Within PBE, orthorhombic magnesium dichromate (MgCr₂O₇) (space group Ama2, orthorhombic) is found to have an enthalpy of formation of -1.93 eV/atom.
monoclinic Cr₂RbO₄ (space group C2/m, monoclinic) was studied in PBE, where its enthalpy of formation equals -1.89 eV/atom.
cubic ZnRbSb (space group P2₁3, cubic) was studied in r²SCAN, where its enthalpy of formation equals -0.41 eV/atom.
Within r²SCAN, triclinic Cr₇Li₁₇O₂₄ (space group P1, triclinic) is found to have an enthalpy of formation of -2.20 eV/atom.
Within r²SCAN, CaNH (space group Pnma) is found to have an enthalpy of formation of -0.90 eV/atom.
BiTaO3Te (space group P21/m) was studied in r²SCAN, where its enthalpy of formation equals -1.97 eV/atom.
monoclinic LiBC₂O₆ (space group C2, monoclinic) was studied in r2SCAN+D4, where its enthalpy of formation equals -1.81 eV/atom.
tetragonal CrBaO₂ (space group P4/mmm, tetragonal) was studied in r2SCAN+U, where its enthalpy of formation equals -2.41 eV/atom.
Within r²SCAN, MnRhGe (space group P-62m) is found to have an enthalpy of formation of -0.53 eV/atom.
Within PBE, K2NiF4-type potassium tetrafluorozincate is found to have an enthalpy of formation of -2.60 eV/atom.
orthorhombic SnLi₅ (space group Cmcm, orthorhombic) was studied in r²SCAN, where its enthalpy of formation equals -0.32 eV/atom.
Within r2SCAN+D4, P2H4S2 (space group C2/c) is found to have an enthalpy of formation of -0.04 eV/atom.
Within r²SCAN, orthorhombic copper silver selenide (AgCuSe) (space group Cmcm, orthorhombic) is found to have an enthalpy of formation of -0.11 eV/atom.
Within r2SCAN+rVV10, rhombohedral LuGeSe₃ (space group R3̄, rhombohedral) is found to have an enthalpy of formation of -1.17 eV/atom.
Within r2SCAN+U+rVV10, monoclinic TiCo₂I₇ (space group C2/m, monoclinic) is found to have an enthalpy of formation of -0.53 eV/atom.
tetragonal NiFe₃ (space group P4/mmm, tetragonal) was studied in r²SCAN, where its enthalpy of formation equals -0.04 eV/atom.